## hexagonal HfCu2Zn3 (space group P63/mmc, No. 194)
r²SCAN results
intensity reflection coefficient at 450 nm: 41 %
intensity reflection coefficient at 550 nm: 61 %
intensity reflection coefficient at 633 nm: 64 %
intensity reflection coefficient at 650 nm: 65 %

## monoclinic Ba5Pd3 (space group C2/m, No. 12)
r²SCAN results
barium 5d density of states at the Fermi energy per eV per barium atom: 0.69
palladium 4d density of states at the Fermi energy per eV per palladium atom: 0.086

## tetragonal Ti3WCo2 (space group P4/mmm, No. 123)
r²SCAN results
reflectance dip wavelength: 610 nm
reflectivity at the bottom of the spectral dip: 52 %

## monoclinic Pb2Ge(SeO3)4 (space group P21/c, No. 14)
r²SCAN results
electron effective mass m*: 1.20 m₀

## hexagonal NbVGaC (space group P-6m2, No. 187)
r²SCAN results
EFG tensor eigenvalue Vzz for Nb: 4.72 ×10²¹ V/m²
quadrupole asymmetry parameter for niobium: 0.01
Nb quadrupolar coupling magnitude: 36.5 MHz
highest pure quadrupole resonance frequency of niobium: 6.08 MHz
EFG tensor eigenvalue Vzz for V: 0.70 ×10²¹ V/m²
quadrupole asymmetry parameter for vanadium: 0.02

## Ag2Cu(SeO3)2 (space group C2/m)
r²SCAN+rVV10 shifted to the HSE06 gap results
refractive index for 589 nm light polarised at an angle of 67° to the a-axis: 1.97
n(589 nm) at 23° from c: 2.13
b-axis refractive index at 589 nm: 2.20

## orthorhombic MnS2 (space group Pnnm, No. 58)
r²SCAN results
real part of the dielectric function at 633 nm: 6.9
ε″(633 nm): 14

## TlPb2PuBr8 (space group P2/m)
r²SCAN+U results
fully spin-polarised energy range at the top of the valence band: 0.22 eV
opposite-spin conduction band edge above the CBM: 1.11 eV